DFT results

Crystal & Symmetry & System & Method & Remark & Result \\
\hline
PtTeCl$_2$ & P-1, triclinic & 2D form, N = 4 layers & rev-vdW-DF2 & - & electron affinity 5.68 eV \\
Bi$_2$SnPd$_6$ & Cm, monoclinic & Al$_{Sn}$, 1-in-4 replacement & HSE06 & - & substitution energy -0.36 eV \\
Ga3N2As & P3m1 & - & r²SCAN+D3(BJ) & - & density of states within about 0.4 eV of the Fermi level 0.082 states/eV per atom \\
SnPdAuAg (110) & F-43m, cubic & 9.2 Å thick film & HISS & doubtful: it includes the strain energy of another functional's geometry & surface energy 0.78 J/m2 \\